Simulation summary

Crystal, Symmetry, System, expt., Theory, Remark, Result
AgNa2Cl3 (silver sodium chloride), P-3m1, -, -, DFT-r2SCAN, doubtful, hole mass (harmonic mean over directions) 2.048 m_e
C7 Cl5 N1, Pc, -, -, HSE06+D3, doubtful, hole mass (harmonic mean over directions) 3.124 m_e
C3H3BrO2, Cmc21, at 3 GPa, -, r2SCAN+rVV10, -, hole mass (harmonic mean over directions) 3.353 m_e; median energy of the optical transitions 8.792 eV
Sc2O3 (scandium oxide), Pbcn, same cell size and shape as In2O3, -, DFT-r2SCAN, doubtful, hole mass (harmonic mean over directions) 1.386 m_e
rhombohedral BiFeO3, R3c, -, "ordered moment 3.7 μB (perovskite, for Fe, neutron diffraction)", DFT-PBEsol, -, hole mass (harmonic mean over directions) 2.932 m_e; largest spin moment on one atom 3.521 μB
P1 S2 Sc1 Se2, P1, -, -, TASK, -, hole mass (harmonic mean over directions) 1.210 m_e
C8H8I4, P21/c, -, -, r2SCAN+rVV10+SOC, -, hole mass (harmonic mean over directions) 1.315 m_e
MgPb3Sn2Se6 (magnesium lead tin selenide), P3m1, -, -, DFT-r2SCAN, doubtful: the gap is so narrow that the bands may be inverted, hole mass (harmonic mean over directions) 0.131 m_e
C4H6S2, Fdd2, -, -, PBEsol+D3(BJ), doubtful: it relaxed to a cell whose proportions differ from the given one's by over 8%, hole mass (harmonic mean over directions) 3.585 m_e
VCdI4 (vanadium cadmium iodide), C2/m, -, -, vdW-DF-C09, -, hole mass (harmonic mean over directions) 1.768 m_e; largest spin moment on one atom 2.735 μB
CsAgZnSe2 (cesium silver zinc selenide), Cmme, same cell size and shape as CsAuZnSe2, -, r2SCAN+D4, -, hole mass (harmonic mean over directions) 0.755 m_e
O6 S1 W1, Cmmm, -, -, TPSS, doubtful, hole mass (harmonic mean over directions) 2.512 m_e
C3H6N8, P-1, (001)-plane biaxial strain: +2%, -, r2SCAN+D3(BJ), doubtful, hole mass (harmonic mean over directions) 3.215 m_e
C4H12Ag2N4O8Pt, P21/c, at 1 GPa, -, r2SCAN+D3(BJ), doubtful, hole mass (harmonic mean over directions) 0.962 m_e
SrLuF5, Immm, -, -, DFT-r2SCAN, doubtful, hole mass (harmonic mean over directions) 3.767 m_e
ordered BiSbS0.5Te2.5, R3m, uniaxial strain ∥ [11-20]: +1%, -, rev-vdW-DF2, doubtful: the gap is so narrow that the bands may be inverted, hole mass (harmonic mean over directions) 0.148 m_e
Sr2ScIn3O8 (strontium scandium indium oxide), R-3m, -, -, DFT-HSE06, doubtful, hole mass (harmonic mean over directions) 2.149 m_e
massicot (PbO), -, at 2 GPa, -, r2SCAN+rVV10, doubtful, hole mass (harmonic mean over directions) 1.907 m_e
O6 Si2 Sn1 Zn1, R3, -, -, TM, -, hole mass (harmonic mean over directions) 0.957 m_e
Al2 C6 Cl10 N2 S4, P-1, -, -, r2SCAN+D4, doubtful, hole mass (harmonic mean over directions) 2.994 m_e
MgHg2Zn3Te6 (magnesium mercury zinc telluride), Pmm2, -, -, DFT-PBEsol, -, hole mass (harmonic mean over directions) 0.142 m_e
O2 Si1, P212121, (010)-plane biaxial strain: +2%, -, DFT-r2SCAN, -, hole mass (harmonic mean over directions) 1.750 m_e
C30H18, C2/c, at 6 GPa, -, non-SCC DFTB+LJ (tight binding), -, hole mass (harmonic mean over directions) 2.842 m_e
CdZnSnSe4 (cadmium zinc tin selenide), I-4, -, -, DFT-PBEsol, -, hole mass (harmonic mean over directions) 0.209 m_e
Sr3V2O8, R-3m, -1.5% biaxial strain in the (0001) plane, -, DFT-HSE06, doubtful, hole mass (harmonic mean over directions) 1.926 m_e
Cd3 Se5 Te1 Zn3, P3m1, (0001)-plane biaxial strain: +1.6%, -, DFT-HSE06, doubtful: two programs disagree under PBEsol, hole mass (harmonic mean over directions) 0.344 m_e
Na2GaH5 (sodium gallium hydride), P4/mmm, -, -, AM05, doubtful: the gap is so narrow that the bands may be inverted, hole mass (harmonic mean over directions) 0.754 m_e
K2PdHg2Cl8 (potassium palladium mercury chloride), C2/m, (100)-plane biaxial strain: -1.5%, -, GLLB-SC, -, hole mass (harmonic mean over directions) 2.681 m_e
MgZn5S6, P3m1, -, -, WC, -, hole mass (harmonic mean over directions) 0.469 m_e
CH4, I-43m, at 1 GPa, -, DFT-r2SCAN, doubtful, hole mass (harmonic mean over directions) 1.633 m_e
CsZnP (cesium zinc phosphide), P-6m2, "-2.4% strain along [1-100], no Poisson relaxation", -, vdW-DF2, -, "hole mass (harmonic mean over directions) 0.223 m_e; energy relative to the unstrained cell 4.473 meV/atom; uniaxial stress, positive in tension -2.012 GPa"
Bi2 Na2 O2 S1 Se1, Cmm2, ordered Cmm2 structure, -, DFT-PBEsol, doubtful: it relaxed to a cell whose proportions differ from the given one's by over 8%, hole mass (harmonic mean over directions) 1.147 m_e; energy relative to the P4mm order 1.448 meV/atom